Formula	Space group	System	Theory	Remark	Result
Ga2Ag2MgSr	P-3m1, no. 164	-	PBEsol	-	theoretical electronic band gap 0.00 eV
YCu3P2	P-3m1	-	r²SCAN	-	enthalpy of formation -0.65 eV per atom
ScLiTe2	Imm2, no. 44	-	PBEsol	-	energy relative to the ordered P-3m1 structure 39.18 meV per atom
CdMn8Ta3	P3m1, no. 156	-	MACE-MPA-0 (machine-learned potential)	-	mean atomic volume 13.3 Å³/atom
Al5PtCo4	P4/mmm, no. 123	-	r²SCAN	-	density of states N(E) averaged over approximately EF ± 0.2 eV 0.296 states/eV per atom
NbTlAg2O4	I-42m, no. 121	-	HSE06	-	enthalpy of formation -1.39 eV per atom
C4H5BrN2O	P-1, no. 2	-	r²SCAN+D3(BJ)	-	theoretical electronic band gap 4.16 eV
C9H11NO3	P1	-	r²SCAN+rVV10	-	enthalpy of formation -0.32 eV per atom
ZrCu2Sr2Se5	C2/m, no. 12	-	PBEsol	-	enthalpy of formation -1.28 eV per atom
GaCu2AgTe4	I-42m, no. 121	-	N12	-	density of states N(E) averaged over approximately EF ± 0.2 eV 0.626 states/eV per atom
Cd5Hg3S7Te	Cm	-	r²SCAN	-	electron band mass 0.09 m0
Cu2C2N2TeSe	P3m1	-	HLE16	-	hole effective mass (harmonic mean over directions) 0.664 m0; median of the energy distribution of optical transitions 6.099 eV
Ag3RhCa4	R-3m, no. 166	-	vdW-DF-C09	-	density of states N(E) averaged over approximately EF ± 0.2 eV 0.481 states/eV per atom
GaCoFe	P63/mmc, no. 194	-	r²SCAN	-	enthalpy of formation -0.09 eV per atom
Al5Ru2Ti	Cm, no. 8	-	HSE06	-	enthalpy of formation -0.41 eV per atom
α-Sn	Fd-3m	-	r²SCAN	-	density of states N(E) averaged over approximately EF ± 0.2 eV 0.031 states/eV per atom
NiCr5Te8	P2/m, no. 10	-0.5% (001) biaxial strain	PBEsol	-	longest Ni–neighbour distance in the first coordination sphere 2.951 Å; (001) out-of-plane strain 0.498 %
Ca2Au2Ga3Al	Cm	+3.6% uniaxial strain along [100]	r²SCAN	-	mean atomic volume 20.1 Å³/atom
Ir6Ru2Cr	C2/m, no. 12	+0.8% (001) biaxial strain	MACE-MPA-0 (machine-learned potential)	-	mean atomic volume 14.2 Å³/atom
double perovskite WCa3O6	-	uniaxial strain ε = +1.2% along [100]	TASK	-	theoretical direct gap Eg,dir 4.353 eV
Ag3AsS3	R3c, no. 161	-	r²SCAN	-	hole effective mass (harmonic mean over directions) 0.548 m0
Sb2SSe2	P-3m1, no. 164	-	r²SCAN+D3(BJ)	doubtful: the gap is so narrow that the bands may be inverted	electron band mass 0.13 m0
SiF4	I-43m, no. 217	-	LDA	-	Voigt–Reuss–Hill shear modulus 7.75 GPa; VRH-averaged elastic modulus E 20.19 GPa; elastic tensor component C11 22.00 GPa; elastic tensor component C12 14.60 GPa; elastic tensor component C44 12.64 GPa
Pt5Pd	C2/m, no. 12	P = 5 GPa	r²SCAN	-	density of states N(E) averaged over approximately EF ± 0.2 eV 1.675 states/eV per atom